Computed values

LAK run on Sc2ZnGa (Fm-3m) finished: computed band gap Eg = 0.0 eV
HSE06 run on MgZn5S3Te3 (P3m1) finished: computed band gap Eg = 1.2 eV
TASK run on TiZrSi2O8 (Immm, No. 71) finished: computed smallest valence-to-conduction band gap at the same k-point = 2.246 eV
GW (G₀W₀@HSE06) run on Sn2PbMgTe4 (P2/m, No. 10) finished: computed band gap Eg = 0.3 eV